Calculated properties

compound & space group & method & remark & result \\
\hline
Cr₃Si₄ & I4/mmm & PET-OMat-S (machine-learned potential) & - & shear modulus (Hill average) 150.9 GPa; Young's modulus (Hill average) 360.6 GPa; elastic constant C11 308.9 GPa; elastic constant C12 141.5 GPa; elastic constant C13 114.5 GPa; elastic constant C33 420.8 GPa \\
Co₄Ga & I4/m & MACE-MPA-0 (machine-learned potential) & - & shear modulus (Hill average) 69.89 GPa; Young's modulus (Hill average) 184.6 GPa; elastic constant C11 247.1 GPa; elastic constant C12 122.3 GPa; elastic constant C13 141.2 GPa; elastic constant C33 240.9 GPa \\
RhPtCu₂ & R3m & PET-OMAD-S (machine-learned potential) & - & shear modulus (Hill average) 83.25 GPa; Young's modulus (Hill average) 220.5 GPa; elastic constant C11 364.3 GPa; elastic constant C12 154.7 GPa; elastic constant C13 128.9 GPa; elastic constant C33 332.8 GPa \\
Fe₂MnGeN & I4/mcm & MACE-MPA-0 (machine-learned potential) & not the ground state & shear modulus (Hill average) 51.86 GPa; Young's modulus (Hill average) 135.7 GPa; elastic constant C11 235.0 GPa; elastic constant C12 57.77 GPa; elastic constant C13 76.10 GPa; elastic constant C33 178.1 GPa \\
LiSrBi & P4/nmm & DFT-HSE06 & - & shear modulus (Hill average) 22.93 GPa; Young's modulus (Hill average) 55.41 GPa; elastic constant C11 69.09 GPa; elastic constant C12 11.98 GPa; elastic constant C13 21.04 GPa; elastic constant C33 42.51 GPa \\
Pt₂AsN₃ & P2₁ & PET-OMAD-S (machine-learned potential) & - & shear modulus (Hill average) 74.16 GPa; Young's modulus (Hill average) 190.1 GPa; highest zone-centre vibration of the computed cell 791.7 cm⁻¹; Poisson's ratio (Hill average) 0.281; longitudinal speed of sound in a polycrystal 4.510 km/s; transverse speed of sound in a polycrystal 2.487 km/s \\
Ti3GaN & P4/mbm & PET-OMat-S (machine-learned potential) & - & shear modulus (Hill average) 59.50 GPa; Young's modulus (Hill average) 158.4 GPa; elastic constant C11 262.6 GPa; elastic constant C12 95.08 GPa; elastic constant C13 116.7 GPa; elastic constant C33 227.9 GPa \\
Be2GeSiAs3P & P1 & MACE-MPA-0+D3(BJ) (machine-learned potential) & - & shear modulus (Hill average) 46.46 GPa; Young's modulus (Hill average) 119.3 GPa; highest zone-centre vibration of the computed cell 578.7 cm⁻¹; energy of mixing from Be2GeSiP4 and Be2GeSiAs4 in the I-4 structure -1.053 meV/atom; Poisson's ratio (Hill average) 0.284; longitudinal speed of sound in a polycrystal 6.048 km/s \\
CaHfV₂O₈ & I4̄m2 & DFT-PBEsol & - & shear modulus (Hill average) 56.56 GPa; Young's modulus (Hill average) 150.8 GPa; elastic constant C11 269.3 GPa; elastic constant C12 57.48 GPa; elastic constant C13 92.61 GPa \\
CsO₄I & I4₁/amd & MACE-MPA-0 (machine-learned potential) & - & shear modulus (Hill average) 4.44 GPa; Young's modulus (Hill average) 11.92 GPa; elastic constant C11 19.84 GPa; elastic constant C12 3.98 GPa; elastic constant C13 10.89 GPa; elastic constant C33 30.97 GPa \\
Sr₂ZrSnO₆ & P2₁/c & rigid-ion Morse (force field) & - & shear modulus (Hill average) 85.33 GPa; Young's modulus (Hill average) 215.7 GPa; Poisson's ratio (Hill average) 0.264; longitudinal speed of sound in a polycrystal 6.755 km/s; transverse speed of sound in a polycrystal 3.825 km/s; elastic Debye temperature 529.2 K \\
Pd₂PtAl & P4/mmm & MACE-MPA-0 (machine-learned potential) & - & shear modulus (Hill average) 64.98 GPa; Young's modulus (Hill average) 172.8 GPa; energy of mixing from Pt3Al and Pd3Al in the Pm-3m structure -7.052 meV/atom; Poisson's ratio (Hill average) 0.330; longitudinal speed of sound in a polycrystal 4.621 km/s; transverse speed of sound in a polycrystal 2.328 km/s \\
ordered Ba₀.₅Ca₀.₅O & P4/mmm & DFT (LDA) & - & shear modulus (Hill average) 51.90 GPa; Young's modulus (Hill average) 132.5 GPa; energy of mixing from BaO and CaO in the Fm-3m structure 210.6 meV/atom; Poisson's ratio (Hill average) 0.277; longitudinal speed of sound in a polycrystal 5.745 km/s; transverse speed of sound in a polycrystal 3.193 km/s \\
pyrochlore Lu₂Zr₂O₇ & Fd3̄m & MACE-MPA-0 (machine-learned potential) & - & shear modulus (Hill average) 87.05 GPa; Young's modulus (Hill average) 222.3 GPa; elastic constant C11 314.9 GPa; elastic constant C12 91.58 GPa; elastic constant C44 73.64 GPa; highest zone-centre vibration of the computed cell 761.5 cm⁻¹ \\
Ru7Rh5 & P-6m2 & PET-OMat-S (machine-learned potential) & - & shear modulus (Hill average) 133.8 GPa; Young's modulus (Hill average) 345.0 GPa; elastic constant C11 479.6 GPa; elastic constant C12 168.4 GPa; elastic constant C13 161.7 GPa; elastic constant C33 521.4 GPa \\
La₂S₂Po & P3̄m1 & DFT-PBEsol & - & shear modulus (Hill average) 23.98 GPa; Young's modulus (Hill average) 63.06 GPa; elastic constant C11 86.20 GPa; elastic constant C12 51.13 GPa \\
ordered Mg₀.₅Cd₀.₅S & P4̄m2 & DFT-HSE06 & - & shear modulus (Hill average) 19.79 GPa; Young's modulus (Hill average) 53.43 GPa; energy of mixing from CdS and MgS in the F-43m structure 0.382 meV/atom; Poisson's ratio (Hill average) 0.350; longitudinal speed of sound in a polycrystal 4.969 km/s; transverse speed of sound in a polycrystal 2.389 km/s \\
RhCoP & P4/nmm & PET-OMat-S (machine-learned potential) & - & shear modulus (Hill average) 92.57 GPa; Young's modulus (Hill average) 244.1 GPa; elastic constant C11 316.5 GPa; elastic constant C12 153.3 GPa; elastic constant C13 161.1 GPa; elastic constant C33 463.3 GPa \\
ordered Hg₀.₇₅Zn₀.₂₅S & Cm & Stillinger-Weber (force field) & - & shear modulus (Hill average) 21.78 GPa; Young's modulus (Hill average) 59.10 GPa; Poisson's ratio (Hill average) 0.357; longitudinal speed of sound in a polycrystal 3.749 km/s; transverse speed of sound in a polycrystal 1.768 km/s; elastic Debye temperature 206.2 K \\
half-Heusler LiMgBi & F4̄3m & DFT-r2SCAN & - & shear modulus (Hill average) 25.32 GPa; Young's modulus (Hill average) 61.14 GPa; elastic constant C11 62.91 GPa; elastic constant C12 20.78 GPa; elastic constant C44 28.63 GPa; Poisson's ratio (Hill average) 0.207 \\
Ti₄Rh₅Al & P4/mmm & PET-OMAD-S (machine-learned potential) & - & shear modulus (Hill average) 61.82 GPa; Young's modulus (Hill average) 167.5 GPa; elastic constant C11 285.7 GPa; elastic constant C12 120.3 GPa; elastic constant C13 169.6 GPa; elastic constant C33 244.2 GPa \\
Fe4PtNi3 & R3m & PET-OMat-S (machine-learned potential) & - & shear modulus (Hill average) 66.59 GPa; Young's modulus (Hill average) 179.3 GPa; elastic constant C11 337.0 GPa; elastic constant C12 144.2 GPa; elastic constant C13 108.3 GPa; elastic constant C33 355.8 GPa \\
CuAg₃P₄Se₄ & Pm & PET-OMat-S (machine-learned potential) & - & shear modulus (Hill average) 16.21 GPa; Young's modulus (Hill average) 43.99 GPa; highest zone-centre vibration of the computed cell 395.8 cm⁻¹; energy of mixing from CuPSe and AgPSe in the Pnma structure 7.929 meV/atom; Poisson's ratio (Hill average) 0.357; longitudinal speed of sound in a polycrystal 3.785 km/s \\
Ba3Sr3SnGeO2 & R-3m & MACE-MPA-0 (machine-learned potential) & - & shear modulus (Hill average) 30.12 GPa; Young's modulus (Hill average) 73.88 GPa; elastic constant C11 84.44 GPa; elastic constant C12 24.35 GPa; elastic constant C13 24.36 GPa; elastic constant C33 90.13 GPa \\
V₂WGe₆ & C222 & MACE-MPA-0 (machine-learned potential) & - & shear modulus (Hill average) 110.4 GPa; Young's modulus (Hill average) 271.5 GPa; highest zone-centre vibration of the computed cell 267.9 cm⁻¹; Poisson's ratio (Hill average) 0.230; longitudinal speed of sound in a polycrystal 5.919 km/s; transverse speed of sound in a polycrystal 3.507 km/s \\
Sr₂CdGe₂OS₆ & P4̄2₁m & DFT-HSE06 & - & shear modulus (Hill average) 18.29 GPa; Young's modulus (Hill average) 48.01 GPa; elastic constant C11 72.94 GPa; elastic constant C12 33.30 GPa; elastic constant C13 23.74 GPa; elastic constant C33 76.12 GPa \\
chalcopyrite CuAlSe2 & I-42d & PET-OMAD-S (machine-learned potential) & - & shear modulus (Hill average) 26.61 GPa; Young's modulus (Hill average) 70.87 GPa; elastic constant C11 91.69 GPa; elastic constant C12 58.41 GPa; elastic constant C13 60.17 GPa; elastic constant C33 91.28 GPa \\
Sc₅AlN₆ & Cmmm & PET-OMAD-S (machine-learned potential) & - & shear modulus (Hill average) 164.8 GPa; Young's modulus (Hill average) 389.8 GPa; Poisson's ratio (Hill average) 0.183; longitudinal speed of sound in a polycrystal 9.905 km/s; transverse speed of sound in a polycrystal 6.169 km/s; elastic Debye temperature 917.5 K \\
CuAg₃Bi₂O₆ & Pc & DFT-PBEsol & - & shear modulus (Hill average) 20.90 GPa; Young's modulus (Hill average) 58.48 GPa; Poisson's ratio (Hill average) 0.399; longitudinal speed of sound in a polycrystal 3.819 km/s; transverse speed of sound in a polycrystal 1.565 km/s; elastic Debye temperature 215.7 K \\
La₂Ru₂Ga₂C & C2/m & MACE-MPA-0 (machine-learned potential) & - & shear modulus (Hill average) 28.08 GPa; Young's modulus (Hill average) 74.82 GPa; Poisson's ratio (Hill average) 0.332; longitudinal speed of sound in a polycrystal 3.851 km/s; transverse speed of sound in a polycrystal 1.931 km/s; elastic Debye temperature 238.0 K \\
Co₃Pt & I4/mmm & MEAM (force field) & - & shear modulus (Hill average) 79.08 GPa; Young's modulus (Hill average) 211.0 GPa; elastic constant C11 292.1 GPa; elastic constant C12 179.5 GPa; elastic constant C13 172.4 GPa; elastic constant C33 278.2 GPa \\
La2Cr4Si3GeC2 & I4mm & MACE-MPA-0 (machine-learned potential) & - & shear modulus (Hill average) 86.71 GPa; Young's modulus (Hill average) 214.4 GPa; highest zone-centre vibration of the computed cell 528.9 cm⁻¹; energy of mixing from LaCr2Si2C and LaCr2Ge2C in the P4/mmm structure 1.791 meV/atom; Poisson's ratio (Hill average) 0.236; longitudinal speed of sound in a polycrystal 6.362 km/s \\